{"formula": "CoCuIn2", "sg": "P4/mmm", "xc": "PBEsol", "remark": "not the ground state", "density of states within about 0.2 eV of the Fermi level [states/eV per atom]": 0.399, "mean Fermi velocity [10⁵ m/s]": 5.830, "spin polarisation near the Fermi level [%]": -15.56, "largest spin moment on one atom [μB]": 0.689}